Simulation summary

Crystal, Symmetry, Functional, Orientationally averaged effective hole mass (harmonic average) [mₑ]
monoclinic Pb₃Zr₂TiO₉, "Pm, no. 6", DFT (r2SCAN), 0.596